First-principles data

Calculations on Mn2HfAl (Fm-3m) with DFT (r2SCAN) yield a Fermi-level density of states g(EF) in the presence of SOC of 0.82 per eV per atom and a cohesive energy Ec including the spin-orbit interaction of 4.22 eV/atom.
Calculations on ScIr4Zn8 (I4/mmm) with DFT (r2SCAN) yield a Fermi-level density of states g(EF) in the presence of SOC of 0.38 per eV per atom and a cohesive energy Ec including the spin-orbit interaction of 3.52 eV/atom.
Calculations on La6PtSb2 (P-62m) with r2SCAN+rVV10 yield a Fermi-level density of states g(EF) in the presence of SOC of 0.74 per eV per atom.
With DFT (r2SCAN), we obtain for half-Heusler HfRuSb a Fermi-level density of states g(EF) in the presence of SOC of 1.15 per eV per atom.
With DFT (r2SCAN), we obtain for Ti2PtAu (P4/mmm) a Fermi-level density of states g(EF) in the presence of SOC of 0.71 per eV per atom.
Calculations on Mn3Pt12Zn (P4/mmm) with DFT (r2SCAN) yield a Fermi-level density of states g(EF) in the presence of SOC of 0.78 per eV per atom and a cohesive energy Ec including the spin-orbit interaction of 5.01 eV/atom.
Calculations on HfZrTiNi2Pd2As4 (Pm) with DFT (r2SCAN) yield a Fermi-level density of states g(EF) in the presence of SOC of 0.15 per eV per atom.
With DFT (r2SCAN), we obtain for YbTcO3 (R3c) a Fermi-level density of states g(EF) in the presence of SOC of 0.43 per eV per atom.